According to scalar-relativistic Hartree-Fock, a neutral Mo atom interacting with a neutral Cs atom in vacuum (lowest electronic state found, relative to the separated-atom limit) (remark: not checked against measurements) has an interaction energy ΔE$_{int}$ at 1.4 Å of 63.12 eV, an interaction energy ΔE$_{int}$ at 1.5 Å of 44.01 eV, an interaction energy ΔE$_{int}$ at 1.6 Å of 30.98 eV, an interaction energy ΔE$_{int}$ at 1.8 Å of 15.76 eV, an interaction energy ΔE$_{int}$ at 2 Å of 8.465 eV and an interaction energy ΔE$_{int}$ at 2.2 Å of 4.899 eV.
At the scalar-relativistic ωB97M-V level, a neutral Y atom interacting with a neutral Pb atom in vacuum (lowest electronic state found, relative to the separated-atom limit) (remark: not checked against measurements) shows an interaction energy ΔE$_{int}$ at 0.8 Å of 732.5 eV, an interaction energy ΔE$_{int}$ at 0.9 Å of 452.5 eV and an interaction energy ΔE$_{int}$ at 1 Å of 288.1 eV.
At the scalar-relativistic MP2 level, a neutral H atom interacting with a neutral Si atom in vacuum (lowest electronic state found, relative to the separated-atom limit) (remark: not checked against measurements) shows an interaction energy ΔE$_{int}$ at 0.6 Å of 35.00 eV, an interaction energy ΔE$_{int}$ at 0.7 Å of 20.79 eV, an interaction energy ΔE$_{int}$ at 0.8 Å of 11.60 eV, an interaction energy ΔE$_{int}$ at 0.9 Å of 5.712 eV, an interaction energy ΔE$_{int}$ at 1 Å of 1.991 eV and an interaction energy ΔE$_{int}$ at 1.1 Å of -0.315 eV.
At the scalar-relativistic CCSD(T) level, an isolated system of two neutral iron atoms (lowest electronic state found, relative to the separated-atom limit) (remark: not checked against measurements) shows an interaction energy ΔE$_{int}$ at 0.6 Å of 561.3 eV, an interaction energy ΔE$_{int}$ at 0.7 Å of 303.0 eV, an interaction energy ΔE$_{int}$ at 0.8 Å of 172.8 eV, an interaction energy ΔE$_{int}$ at 0.9 Å of 100.2 eV, an interaction energy ΔE$_{int}$ at 1 Å of 57.47 eV and an interaction energy ΔE$_{int}$ at 1.1 Å of 32.56 eV.
At the scalar-relativistic CCSD(T) level, a neutral Mg atom interacting with a neutral Ge atom in vacuum (lowest electronic state found, relative to the separated-atom limit) (remark: not checked against measurements) shows an interaction energy ΔE$_{int}$ at 0.5 Å of 768.2 eV, an interaction energy ΔE$_{int}$ at 0.6 Å of 454.1 eV, an interaction energy ΔE$_{int}$ at 0.7 Å of 270.6 eV, an interaction energy ΔE$_{int}$ at 0.8 Å of 160.7 eV, an interaction energy ΔE$_{int}$ at 0.9 Å of 98.57 eV and an interaction energy ΔE$_{int}$ at 1 Å of 63.14 eV.
At the scalar-relativistic MP2 level, a neutral Mo atom interacting with a neutral Ag atom in vacuum (lowest electronic state found, relative to the separated-atom limit) (remark: not checked against measurements) shows an interaction energy ΔE$_{int}$ at 0.4 Å of 5475.7 eV, an interaction energy ΔE$_{int}$ at 0.5 Å of 2848.7 eV, an interaction energy ΔE$_{int}$ at 0.6 Å of 1633.8 eV, an interaction energy ΔE$_{int}$ at 0.7 Å of 962.4 eV, an interaction energy ΔE$_{int}$ at 0.8 Å of 561.3 eV and an interaction energy ΔE$_{int}$ at 0.9 Å of 334.3 eV.
At the scalar-relativistic CCSD(T) level, a neutral He atom interacting with a neutral Ag atom in vacuum (lowest electronic state found, relative to the separated-atom limit) (remark: not checked against measurements) shows an interaction energy ΔE$_{int}$ at 0.07 Å of 10980.4 eV, an interaction energy ΔE$_{int}$ at 0.1 Å of 6374.4 eV, an interaction energy ΔE$_{int}$ at 0.125 Å of 4395.7 eV, an interaction energy ΔE$_{int}$ at 0.15 Å of 3188.6 eV, an interaction energy ΔE$_{int}$ at 0.2 Å of 1880.7 eV and an interaction energy ΔE$_{int}$ at 0.25 Å of 1222.7 eV.
According to scalar-relativistic CCSD(T), a neutral Be atom interacting with a neutral Ti atom in vacuum (lowest electronic state found, relative to the separated-atom limit) (remark: not checked against measurements) has an interaction energy ΔE$_{int}$ at 0.07 Å of 11171.1 eV, an interaction energy ΔE$_{int}$ at 0.1 Å of 6605.2 eV, an interaction energy ΔE$_{int}$ at 0.125 Å of 4654.3 eV, an interaction energy ΔE$_{int}$ at 0.15 Å of 3452.1 eV, an interaction energy ΔE$_{int}$ at 0.2 Å of 2073.4 eV and an interaction energy ΔE$_{int}$ at 0.25 Å of 1322.5 eV.
According to scalar-relativistic r2SCAN, a neutral Kr atom interacting with a neutral In atom in vacuum (lowest electronic state found, relative to the separated-atom limit) (remark: not checked against measurements) has an interaction energy ΔE$_{int}$ at 3.5 Å of -0.016 eV.
According to scalar-relativistic r2SCAN, a neutral Cu atom interacting with a neutral Pt atom in vacuum (lowest electronic state found, relative to the separated-atom limit) (remark: not checked against measurements; lacks spin-orbit coupling, which matters here) has an interaction energy ΔE$_{int}$ at 1.6 Å of 6.599 eV, an interaction energy ΔE$_{int}$ at 1.8 Å of 0.201 eV, an interaction energy ΔE$_{int}$ at 2 Å of -2.106 eV and an interaction energy ΔE$_{int}$ at 2.2 Å of -2.691 eV.
According to scalar-relativistic Hartree-Fock, a neutral Ge atom interacting with a neutral Mo atom in vacuum (lowest electronic state found, relative to the separated-atom limit) (remark: not checked against measurements) has an interaction energy ΔE$_{int}$ at 0.7 Å of 625.0 eV, an interaction energy ΔE$_{int}$ at 0.8 Å of 378.1 eV, an interaction energy ΔE$_{int}$ at 0.9 Å of 240.5 eV, an interaction energy ΔE$_{int}$ at 1 Å of 156.9 eV, an interaction energy ΔE$_{int}$ at 1.1 Å of 103.7 eV and an interaction energy ΔE$_{int}$ at 1.2 Å of 68.87 eV.
According to scalar-relativistic MP2, an isolated pair of neutral Al and Ru atoms (lowest electronic state found, relative to the separate atoms) (remark: not checked against measurements) has an interaction energy ΔE$_{int}$ at 0.2 Å of 10438.3 eV, an interaction energy ΔE$_{int}$ at 0.25 Å of 6396.4 eV, an interaction energy ΔE$_{int}$ at 0.3 Å of 4183.2 eV, an interaction energy ΔE$_{int}$ at 0.35 Å of 2897.8 eV, an interaction energy ΔE$_{int}$ at 0.4 Å of 2085.1 eV and an interaction energy ΔE$_{int}$ at 0.45 Å of 1502.4 eV.
According to scalar-relativistic Hartree-Fock, a neutral Al atom interacting with a neutral Mn atom in vacuum (lowest electronic state found, relative to the separated-atom limit) (remark: not checked against measurements) has an interaction energy ΔE$_{int}$ at 1 Å of 66.99 eV, an interaction energy ΔE$_{int}$ at 1.1 Å of 44.39 eV, an interaction energy ΔE$_{int}$ at 1.2 Å of 30.00 eV, an interaction energy ΔE$_{int}$ at 1.3 Å of 20.90 eV, an interaction energy ΔE$_{int}$ at 1.4 Å of 14.98 eV and an interaction energy ΔE$_{int}$ at 1.5 Å of 10.95 eV.
At the scalar-relativistic MP2 level, a neutral Ag atom interacting with a neutral Cs atom in vacuum (lowest electronic state found, relative to the separated-atom limit) (remark: not checked against measurements) shows an interaction energy ΔE$_{int}$ at 0.45 Å of 4756.1 eV, an interaction energy ΔE$_{int}$ at 0.5 Å of 3524.9 eV, an interaction energy ΔE$_{int}$ at 0.6 Å of 1992.0 eV, an interaction energy ΔE$_{int}$ at 0.7 Å of 1163.9 eV, an interaction energy ΔE$_{int}$ at 0.8 Å of 726.5 eV and an interaction energy ΔE$_{int}$ at 0.9 Å of 462.4 eV.
According to scalar-relativistic LDA, a neutral Ne atom interacting with a neutral Tl atom in vacuum (lowest electronic state found, relative to the separated-atom limit) (remark: not checked against measurements) has an interaction energy ΔE$_{int}$ at 0.6 Å of 693.6 eV, an interaction energy ΔE$_{int}$ at 0.7 Å of 407.8 eV and an interaction energy ΔE$_{int}$ at 0.8 Å of 250.8 eV.
At the scalar-relativistic Hartree-Fock level, a neutral F atom interacting with a neutral Ru atom in vacuum (lowest electronic state found, relative to the separated-atom limit) (remark: not checked against measurements) shows an interaction energy ΔE$_{int}$ at 0.2 Å of 7516.9 eV, an interaction energy ΔE$_{int}$ at 0.25 Å of 4671.9 eV, an interaction energy ΔE$_{int}$ at 0.3 Å of 3039.8 eV, an interaction energy ΔE$_{int}$ at 0.35 Å of 2070.3 eV, an interaction energy ΔE$_{int}$ at 0.4 Å of 1469.3 eV and an interaction energy ΔE$_{int}$ at 0.45 Å of 1074.3 eV.
According to scalar-relativistic PBE0, an isolated pair of neutral F and Ta atoms (lowest electronic state found, relative to the separate atoms) (remark: not checked against measurements; lacks spin-orbit coupling, which matters here) has an interaction energy ΔE$_{int}$ at 1.4 Å of 0.027 eV and an interaction energy ΔE$_{int}$ at 1.5 Å of -3.287 eV.
At the scalar-relativistic r2SCAN level, an isolated pair of neutral Si and Fe atoms (lowest electronic state found, relative to the separate atoms) (remark: not checked against measurements) shows an interaction energy ΔE$_{int}$ at 0.2 Å of 7001.4 eV, an interaction energy ΔE$_{int}$ at 0.25 Å of 4477.8 eV, an interaction energy ΔE$_{int}$ at 0.3 Å of 2936.2 eV, an interaction energy ΔE$_{int}$ at 0.35 Å of 1981.4 eV, an interaction energy ΔE$_{int}$ at 0.4 Å of 1385.1 eV and an interaction energy ΔE$_{int}$ at 0.45 Å of 998.3 eV.
At the scalar-relativistic LDA level, a neutral Mo atom interacting with a neutral Ru atom in vacuum (lowest electronic state found, relative to the separated-atom limit) (remark: not checked against measurements) shows an interaction energy ΔE$_{int}$ at 0.7 Å of 889.2 eV, an interaction energy ΔE$_{int}$ at 0.8 Å of 519.9 eV, an interaction energy ΔE$_{int}$ at 0.9 Å of 301.0 eV, an interaction energy ΔE$_{int}$ at 1 Å of 175.7 eV, an interaction energy ΔE$_{int}$ at 1.1 Å of 102.7 eV and an interaction energy ΔE$_{int}$ at 1.2 Å of 58.68 eV.
According to scalar-relativistic ωB97M-V, a neutral F atom interacting with a neutral Ni atom in vacuum (lowest electronic state found, relative to the separated-atom limit) (remark: not checked against measurements) has an interaction energy ΔE$_{int}$ at 0.9 Å of 50.89 eV, an interaction energy ΔE$_{int}$ at 1 Å of 28.46 eV, an interaction energy ΔE$_{int}$ at 1.1 Å of 14.49 eV, an interaction energy ΔE$_{int}$ at 1.2 Å of 6.011 eV, an interaction energy ΔE$_{int}$ at 1.3 Å of 1.024 eV and an interaction energy ΔE$_{int}$ at 1.4 Å of -1.807 eV.
According to scalar-relativistic CCSD(T), an isolated system of two neutral tellurium atoms (lowest electronic state found, relative to the separated-atom limit) (remark: not checked against measurements) has an interaction energy ΔE$_{int}$ at 1.5 Å of 42.21 eV, an interaction energy ΔE$_{int}$ at 1.6 Å of 28.04 eV, an interaction energy ΔE$_{int}$ at 1.8 Å of 10.97 eV, an interaction energy ΔE$_{int}$ at 2 Å of 2.649 eV, an interaction energy ΔE$_{int}$ at 2.2 Å of -1.101 eV and an interaction energy ΔE$_{int}$ at 2.4 Å of -2.498 eV.
At the scalar-relativistic Hartree-Fock level, a neutral Li atom interacting with a neutral As atom in vacuum (lowest electronic state found, relative to the separated-atom limit) (remark: not checked against measurements) shows an interaction energy ΔE$_{int}$ at 0.8 Å of 52.10 eV, an interaction energy ΔE$_{int}$ at 0.9 Å of 34.09 eV, an interaction energy ΔE$_{int}$ at 1 Å of 23.36 eV, an interaction energy ΔE$_{int}$ at 1.1 Å of 16.64 eV, an interaction energy ΔE$_{int}$ at 1.2 Å of 12.21 eV and an interaction energy ΔE$_{int}$ at 1.3 Å of 9.157 eV.
At the scalar-relativistic PBE0 level, an isolated pair of neutral Na and As atoms (lowest electronic state found, relative to the separate atoms) (remark: not checked against measurements) shows an interaction energy ΔE$_{int}$ at 1.1 Å of 38.19 eV, an interaction energy ΔE$_{int}$ at 1.2 Å of 25.80 eV, an interaction energy ΔE$_{int}$ at 1.3 Å of 17.95 eV, an interaction energy ΔE$_{int}$ at 1.4 Å of 12.78 eV, an interaction energy ΔE$_{int}$ at 1.5 Å of 9.242 eV and an interaction energy ΔE$_{int}$ at 1.6 Å of 6.773 eV.
According to scalar-relativistic Hartree-Fock, an isolated pair of neutral He and Ga atoms (lowest electronic state found, relative to the separate atoms) (remark: not checked against measurements) has an interaction energy ΔE$_{int}$ at 1.3 Å of 4.269 eV, an interaction energy ΔE$_{int}$ at 1.4 Å of 3.073 eV, an interaction energy ΔE$_{int}$ at 1.5 Å of 2.264 eV, an interaction energy ΔE$_{int}$ at 1.6 Å of 1.696 eV, an interaction energy ΔE$_{int}$ at 1.8 Å of 0.980 eV and an interaction energy ΔE$_{int}$ at 2 Å of 0.572 eV.
According to scalar-relativistic r2SCAN, a neutral Li atom interacting with a neutral Na atom in vacuum (lowest electronic state found, relative to the separated-atom limit) (remark: not checked against measurements) has an interaction energy ΔE$_{int}$ at 2 Å of 0.316 eV, an interaction energy ΔE$_{int}$ at 2.2 Å of -0.125 eV and an interaction energy ΔE$_{int}$ at 2.4 Å of -0.417 eV.
At the scalar-relativistic r2SCAN level, a neutral Ca atom interacting with a neutral Ag atom in vacuum (lowest electronic state found, relative to the separated-atom limit) (remark: not checked against measurements) shows an interaction energy ΔE$_{int}$ at 1.2 Å of 53.36 eV, an interaction energy ΔE$_{int}$ at 1.3 Å of 35.01 eV, an interaction energy ΔE$_{int}$ at 1.4 Å of 22.95 eV, an interaction energy ΔE$_{int}$ at 1.5 Å of 15.04 eV, an interaction energy ΔE$_{int}$ at 1.6 Å of 9.685 eV and an interaction energy ΔE$_{int}$ at 1.8 Å of 3.705 eV.
At the scalar-relativistic ωB97M-V level, a neutral Cs atom interacting with a neutral Pt atom in vacuum (lowest electronic state found, relative to the separated-atom limit) (remark: not checked against measurements) shows an interaction energy ΔE$_{int}$ at 0.4 Å of 8996.6 eV, an interaction energy ΔE$_{int}$ at 0.45 Å of 6283.2 eV, an interaction energy ΔE$_{int}$ at 0.5 Å of 4544.9 eV, an interaction energy ΔE$_{int}$ at 0.6 Å of 2536.3 eV, an interaction energy ΔE$_{int}$ at 0.7 Å of 1466.0 eV and an interaction energy ΔE$_{int}$ at 0.8 Å of 882.2 eV.
At the scalar-relativistic Hartree-Fock level, a neutral Li atom interacting with a neutral Pd atom in vacuum (lowest electronic state found, relative to the separated-atom limit) (remark: not checked against measurements) shows an interaction energy ΔE$_{int}$ at 0.1 Å of 9310.5 eV, an interaction energy ΔE$_{int}$ at 0.125 Å of 6411.0 eV, an interaction energy ΔE$_{int}$ at 0.15 Å of 4644.7 eV, an interaction energy ΔE$_{int}$ at 0.2 Å of 2735.2 eV, an interaction energy ΔE$_{int}$ at 0.25 Å of 1775.1 eV and an interaction energy ΔE$_{int}$ at 0.3 Å of 1195.9 eV.
At the scalar-relativistic r2SCAN level, a neutral Co atom interacting with a neutral Te atom in vacuum (lowest electronic state found, relative to the separated-atom limit) (remark: not checked against measurements; r2SCAN's free Co atom has a configuration that isn't the lowest in CCSD(T)) shows an interaction energy ΔE$_{int}$ at 1.6 Å of 7.750 eV, an interaction energy ΔE$_{int}$ at 1.8 Å of 0.628 eV, an interaction energy ΔE$_{int}$ at 2 Å of -2.175 eV and an interaction energy ΔE$_{int}$ at 2.2 Å of -3.003 eV.
According to scalar-relativistic ωB97M-V, a neutral B atom interacting with a neutral I atom in vacuum (lowest electronic state found, relative to the separated-atom limit) (remark: not checked against measurements) has an interaction energy ΔE$_{int}$ at 0.2 Å of 5129.1 eV, an interaction energy ΔE$_{int}$ at 0.25 Å of 3208.5 eV, an interaction energy ΔE$_{int}$ at 0.3 Å of 2116.0 eV, an interaction energy ΔE$_{int}$ at 0.35 Å of 1470.3 eV, an interaction energy ΔE$_{int}$ at 0.4 Å of 1066.8 eV and an interaction energy ΔE$_{int}$ at 0.45 Å of 795.5 eV.
At the scalar-relativistic MP2 level, a neutral V atom interacting with a neutral Ba atom in vacuum (lowest electronic state found, relative to the separated-atom limit) (remark: not checked against measurements) shows an interaction energy ΔE$_{int}$ at 0.4 Å of 3847.3 eV, an interaction energy ΔE$_{int}$ at 0.45 Å of 2782.6 eV, an interaction energy ΔE$_{int}$ at 0.5 Å of 2014.2 eV, an interaction energy ΔE$_{int}$ at 0.6 Å of 1091.2 eV, an interaction energy ΔE$_{int}$ at 0.7 Å of 640.7 eV and an interaction energy ΔE$_{int}$ at 0.8 Å of 402.4 eV.
At the scalar-relativistic CCSD(T) level, a neutral H atom interacting with a neutral Cu atom in vacuum (lowest electronic state found, relative to the separated-atom limit) (remark: not checked against measurements) shows an interaction energy ΔE$_{int}$ at 0.05 Å of 5742.2 eV, an interaction energy ΔE$_{int}$ at 0.07 Å of 3616.2 eV, an interaction energy ΔE$_{int}$ at 0.1 Å of 2130.0 eV, an interaction energy ΔE$_{int}$ at 0.125 Å of 1496.1 eV, an interaction energy ΔE$_{int}$ at 0.15 Å of 1101.7 eV and an interaction energy ΔE$_{int}$ at 0.2 Å of 644.6 eV.